## AbA BcB-stacked Janus bilayer WSSe (S-W-Se/Se-W-S), in-plane lattice strained +4% along both axes, site letters run upward, cations lowercase and anions uppercase
rev-vdW-DF2 results
remark: not checked against measurements
change in electrostatic potential from the bottom vacuum to the top vacuum: -55.6 mV
rigid-layer shear mode frequency: 16.2 cm^-1
interlayer breathing mode of rigid layers: 27.3 cm^-1
splitting between the two highest valence bands at K: 67 meV
ΔV (electrostatic potential averaged over atomic sites, top layer − bottom layer): -54.5 mV

## (Bi, Ta) co-doped anatase TiO2 (1 Bi_Ti + 1 Ta_Ti in 16 f.u.), most stable ordering identified (P1), optimized at zero stress, undistorted anatase axes labeled so that a ≤ b, single-domain state at 0 K and fixed strain
DFT (LDA) results
remark: the same calculation in r2SCAN+rVV10 missed its lab check; the cell is polar, so this may be a frozen ferroelectric's response
average static dielectric constant: 49.0
total (electronic + ionic) dielectric constant along a: 40.9
static relative permittivity along the b axis: 80.8
static dielectric constant along c: 25.5

## initially bare Ir(111), after adsorbing 23.6 O per nm², 0.76 nm² cell
r2SCAN+rVV10 results
remark: a rebuilt layer, which a real surface needn't reach; r2SCAN+rVV10's magnetism here may be an artefact
number of cleaved back bonds in the supercell: 49

## diamond (C), Mo_C defect, charge 0, spin 1, about Td symmetry, nucleus: C with 4 C at 1.53 to 1.55 Å, 4.38 Å from the atom with the most spin, mean of 12 alike
r2SCAN on HSE06 geometries results
spin density integrated over the atom's Voronoi cell: 0.000 electrons

## OH-terminated α-Al2O3(0001) with 15.3 bridging OH nm⁻², band of the bend of OH bonded to two Al (the lower in wavenumber of 2 such; 2 modes per cell) at the reacting site before the step O-H* + Ru(EtCp)2 → O-Ru(EtCp)* + EtCpH, computational cell 1.4 nm² in area
DFT-PBEsol results
remark: such values missed their lab check in r2SCAN+rVV10; less sure, as it couples to atoms that were held
intensity-weighted band centre (harmonic): 761 cm^-1

## CH4 adsorbed on α-cristobalite SiO2(101) with 4.9 OCH3 per nm², coverage 0.61 per nm², intact
ωB97M-V//r2SCAN+rVV10 results
remark: not checked against measurements
adsorption energy, negative when adsorption is favourable: -0.15 eV

## Bi-substituted ZnO (P63mc, Zn-site dopant fraction 6.25%, dopant concentration 2.6×10²¹ cm⁻³), neutral dopants arranged periodically, fixed undoped r2SCAN cell, without spin-orbit interaction
LAK on r2SCAN geometries results
remark: the same calculation in HSE06 missed its lab check
theoretical doping-induced band gap change between the host-like band edges: 0.588 eV

## monoclinic HfO2 in P21/c, Si on Hf's site next to interstitial N, charge +2, spin 1/2, about C1 symmetry, nucleus: O with 3 Hf at 2.05 to 2.13 Å, 2.51 Å from the atom with the most spin
r2SCAN on HSE06 geometries results
remark: the sign means little, as η is near 1
eQV_zz/h at the ¹⁷O nucleus: 0.52 MHz

## W in Pm-3n, A15, tension ∥ [100], all other σij = 0
DFT-r2SCAN results
effective elastic modulus of the slowest sound wave at tensile strain ε = 10%: 33.5 GPa
effective elastic modulus of the slowest sound wave at tensile strain ε = 12.5%: 24.1 GPa

## clean GaN(10-10) surface, surface Ga atom (bonded to H and 3 N; 0.2 Å above the adsorbate-free surface's top heavy atom) beside reacted SiH4 (split into SiH3 (on N) and H (on Ga)), areal coverage of 1.01 per square nanometer
HSE06 ΔSCF on r2SCAN+rVV10 geometries results
remark: its lab check passed, but had no case like this; its calibration, in a metal, may not carry over; other products may be lower
Ga 2p3/2 core-level binding energy (CLBE, from the surface's pre-adsorption vacuum level, aligned to one measured peak): 1121.97 eV

## amorphous InZnO_x (In/Zn = 1/2), H atom (neighbours Zn at 1.64 Å (which has 3 O), Zn at 1.73 Å (3 O); nearest O at 2.58 and 2.68 Å) at an O vacancy with one H 3.9 Å away (charge 0; as H on metal; the missing O was bonded to 1 In and 3 Zn; the metals nearest to the vacant site are In at 1.9 Å, Zn at 1.9 Å, In at 2.4 Å, In at 2.6 Å and Zn at 3.2 Å)
HSE06 on r2SCAN geometries results
remark: not checked against measurements; a learned potential made the glass; it may ionize in a larger cell; this form is never the stable one in HSE06
Fermi contact term of the ¹H hyperfine interaction: 8.8 MHz
¹H A-tensor principal value (smallest by absolute value): 7.7 MHz
principal ¹H hyperfine coupling constant of intermediate magnitude: 7.9 MHz
largest-magnitude principal value of the ¹H hyperfine tensor: 10.7 MHz

## HfZrO4 in Pc, Ti_Hf defect, net magnetization 2 μB (q = +2), 1 μB (q = +1)
HSE06 + one-dimensional multiphonon theory results
remark: the same atoms are lower as another defect; the host also self-traps holes; such values missed their lab check badly, and real capture can be far faster
direct nonradiative multiphonon hole capture cross section at T = 300 K, initial charge state +1: 6e-18 cm²
direct nonradiative multiphonon hole capture cross section at T = 150 K, initial charge state +1: 2.8e-19 cm²
direct nonradiative multiphonon hole capture cross section at T = 450 K, initial charge state +1: 2.7e-17 cm²
direct multiphonon hole capture coefficient at 300 K for the defect in charge state +1: 4.5e-11 cm³/s
local Arrhenius activation energy of the cross-section for capturing a hole at charge +1, near 300 K: 0.11 eV

## Hf(MeCp)2Me(OMe) adsorbed on bare Ru(0001), coverage 0.63 per nm², intact
r2SCAN+rVV10 results
remark: partly dissociated, with a bond stretched by over 18%; at best metastable, as a reacted form is lower in r2SCAN+rVV10
maximum adsorption-induced Hf–O bond length change: 0.043 Å

## 4H-SiC in P6_3mc, complex of P replacing Si and vanadium replacing Si, 4H polytype, charge 0, spin 1, on the quasi-cubic site of Si and the quasi-cubic site of Si, about C1 symmetry, nucleus: Si with 4 C at 1.84 to 1.90 Å, 3.09 Å from the atom with the most spin, mean of 2 alike
r2SCAN on HSE06 geometries results
remark: the isotropic part lacks core polarization
isotropic ²⁹Si hyperfine parameter A_iso: -20.2 MHz
b(²⁹Si) (A∥ = a + 2b): -0.96 MHz

## tetragonal SrTiO3 in I4/mcm, Ru_Ti defect, charge +2, spin 1, about C1 symmetry, nucleus: O with 1 Ru at 1.91 Å, 1 Ti at 2.09 Å and 3 Sr at 2.75 to 2.79 Å, 1.91 Å from the atom with the most spin
DFT-HSE06 results
remark: some of the distortion may be the host's own
¹⁷O principal hyperfine coupling constant (smallest in magnitude): 9.40 MHz
¹⁷O principal hyperfine coupling constant (middle by magnitude): -12.9 MHz
¹⁷O A-tensor eigenvalue of largest magnitude: -14.3 MHz
core contribution to the ¹⁷O Fermi contact term: 11.7 MHz

## ZnInGaO4 in R3m, B on Zn's site, ordered model, charge +1, no free-carrier scattering, averaged over directions
PBEsol (partly with r2SCAN force constants) + T-matrix and Boltzmann transport results
remark: the same calculation in r2SCAN missed its lab check on dopants that give free carriers; the defect's scattering is probably a little low; the real, disordered material conducts heat much less well
defect concentration nd that lowers κL by 50% at 300 K: 8e+20 per cm³

## Si3H8* → SiH3SiH2SiH2* + H* step on Co/Si-terminated CoSi(100) carrying 0.6 preadsorbed 1,4-diisopropyl-1,4-diazabutadiene (iPr-dad) ligands per nm², 1.56 nm² cell, iPr-dad: 1,4-diisopropyl-1,4-diazabutadiene
RPBE//rev-vdW-DF2 results
remark: an adsorbed state may be short-lived
reverse barrier referenced to the products adsorbed separately: 0.35 eV

## Ti5Si3 in P63/mcm, Cl trapped at a vacancy of Si, Cl next to 9 Ti and 2 Si, including the vacancy's formation, Cl taken from Cl2 gas, removed Si referred to the pure element
DFT-r2SCAN results
remark: not checked against measurements
solution energy E_sol excluding zero-point energy: 1.38 eV
dissolution energy including zero-point vibrational energy: 1.40 eV

## tetragonal rutile SnO2, Ru_Sn defect, charge +1, spin 3/2, about D2h symmetry, nucleus: Sn with 6 O at 2.06 to 2.13 Å, 3.74 Å from the atom with the most spin, mean of 4 alike
DFT-HSE06 results
remark: the isotropic part lacks core polarization
smallest-magnitude principal value of the ¹¹⁹Sn hyperfine tensor: -7.90 MHz
intermediate-magnitude principal value of the ¹¹⁹Sn hyperfine tensor: -8.11 MHz
largest-magnitude principal value of the ¹¹⁹Sn hyperfine tensor: -11.9 MHz

## forward reaction of the aqueous equilibrium SiF3(Si(GeH3)3) + H2O ⇌ SiF3(OH) + SiH(GeH3)3, 1 M undissociated species in pure water, implicit solvent only
r2SCAN-D4/SMD//B3LYP-D4 results
remark: checked against only a few measurements
reaction Gibbs energy ΔrG at 25 °C: -101.0 kJ/mol

## amorphous Ga2O3, Ga atom (bonded to 4 O; 3.23 Å from the defect) at an O vacancy with one H 3.0 Å away (charge -1; as H on metal; the missing O was bonded to 3 Ga; the metals nearest to the vacant site are Ga at 1.5 Å, Ga at 1.8 Å, Ga at 2.3 Å, Ga at 3.2 Å and Ga at 3.5 Å)
LAK on r2SCAN geometries results
remark: such values missed their lab check; a learned potential made the glass; metals trap two of the electrons
nuclear quadrupole coupling constant C_Q of ⁷¹Ga: -18.5 MHz

## bismuth at the [1-10] tilt Σ3 (112) symmetric coincidence-site-lattice grain boundary in BCC Mo, A = 0.73 nm² per solute
DFT-r2SCAN results
remark: only its sign was checked against measurements
ΔW_sep per solute atom (Rice-Wang), solute at the most stable site of either fracture surface, negative for embrittlement: -4.05 eV
W_sep(segregated) − W_sep(clean), solute at the lowest-energy site on either fracture surface: -0.89 J/m2

## gaseous In(SH), name: (sulfanyl)indium
G0W0@ωB97X-D3(BJ)//ωB97X-D3(BJ) results
IE of occupied level 1, numbered from the top with degenerate levels merged: 8.5 eV

## short-circuited W(110)/Pca2_1-Hf0.5Zr0.5O2(001)/W(110) heterostructure, N = 8 cation planes, ordered solid solution, bcc W coherently strained to the film, abrupt single-domain slab, polarization measured from cubic Fm-3m fluorite, P along bottom→top, one O atom inserted between cation planes 3 and 4 from the bottom, one O per 79 Å² in-plane, neutral cell, planes indexed from the interface the polarization points away from
r2SCAN+rVV10 results
remark: not checked against measurements
average atoms-in-molecules (AIM) charge per cation in cation layer 1: 2.45 e
average atoms-in-molecules (AIM) charge per cation in cation layer 2: 2.67 e
average atoms-in-molecules (AIM) charge per cation in cation layer 3: 2.66 e
average atoms-in-molecules (AIM) charge per cation in cation layer 4: 2.67 e
average atoms-in-molecules (AIM) charge per cation in cation layer 5: 2.67 e
average atoms-in-molecules (AIM) charge per cation in cation layer 6: 2.67 e

## reaction Ni(acac)2* + H* → Ni(acac)* + Hacac* on Al-terminated Ni2Al3(10-11), Hacac: acetylacetone (enol), acac: acetylacetonate
r2SCAN+rVV10//rev-vdW-DF2 results
remark: the same calculation in rev-vdW-DF2 missed its lab check; a much lower path may exist; only an estimate, as no saddle converged
activation barrier with respect to the separately adsorbed reactants: 3.43 eV

## rhombohedral perovskite LaAlO3, (Mg_Al + V_Al) complex, q = -2
DFT-r2SCAN results
Bader charge of one O atom 2.8 Å from the defect center: -1.52 e
Bader charge of one La atom 2.8 Å from the defect center: 2.12 e
Bader charge of one O atom 3.0 Å from the defect center: -1.44 e
Bader charge on a single O atom at 3.9 Å from the defect centre, the lower of 2 distinct values there: -1.52 e
net Bader charge of one oxygen atom located 3.9 Å from the center of the defect, for the higher-valued of 2 kinds of site there: -1.45 e
Bader charge of one La atom 4.4 Å from the defect center: 2.13 e

## Si0.5Ge0.5(100) p(2×2) buckled-dimer surface with 6.5 O atoms nm⁻² adsorbed on the initially clean surface, reaction H2O(g) → O(surface) + H2(g), periodic surface cell, 1.23 nm² in area
r2SCAN+rVV10 results
remark: this method missed its lab check on metals; a rebuilt layer, which a real surface needn't reach; one random arrangement of the alloy
mean reaction energy between zero coverage and this coverage: -1.70 eV

## gaseous Ru(allyl)I(CO), name: (allyl)(carbonyl)iodoruthenium
CCSD(T)//ωB97X-D3(BJ) results
remark: not checked against measurements; probably a little low, as the bonds to iodine come out too short
vertical first electron affinity: 0.92 eV
vertical detachment energy (VDE) of the anion: 2.95 eV

## amorphous Ga-Zn oxide (Ga:Zn = 2:1), O atom (neighbours Ga at 1.89 Å (which has 4 O), Ga at 1.91 Å (4 O), Zn at 2.11 Å (4 O), Zn at 2.20 Å (4 O)), defect-free, quenched sample 2, 1 eV broadening, energy scale calibrated to ZnO's measured peak
LAK with a full core hole on r2SCAN geometries results
remark: such values missed their lab check; a learned potential made the glass
rising-edge energy at 0.25 Mb in the O K-edge absorption spectrum: 532.75 eV
center of gravity of the O K-edge absorption from 528 to 548 eV: 538.33 eV
energy position of peak 1 of 2 in the O K-edge X-ray absorption near-edge structure: 534.5 eV
O K-edge photoabsorption peak location (no. 2 of 2): 538.3 eV

## Ga_Al near the Al2O3/Al0.25Ga0.75N(0001) interface, a-Al2O3/Al0.25Ga0.75N(000-1) N-face, interface 2, 4.8 Å into the a-Al2O3, site bonded to 5 O
TASK results
remark: one site in one model; shallow levels aren't counted
thermodynamically stable charge state for all Fermi levels in the Al0.25Ga0.75N gap: 0.00 e

## gaseous IrI(CO)2, name: dicarbonyliodoiridium
binary-encounter-Bethe (BEB) theory on Hartree-Fock orbitals with an ωB97M-V threshold results
remark: not checked against measurements
total electron-impact ionization cross section at 10 eV: 0.188 Å²
total electron-impact ionization cross section at 12 eV: 1.22 Å²

## a-GeS2, reaction S-S + HBr → S-Br + H-S of one molecule with one S-S bond, at one 2.06 Å bond picked as typical, with the attacked S bonded to 1 S and 1 Ge, and the leaving S to 1 S and 1 Ge at an angle of 102° to the bond, in the product
r2SCAN+rVV10 results
remark: a learned potential made the glass
attacked-S Bader charge: -0.22 e
Bader charge on the leaving S atom: -0.28 e
net atomic charge of the molecule's Br from Bader analysis: -0.20 e
AIM charge on the hydrogen atom being transferred: 0.04 e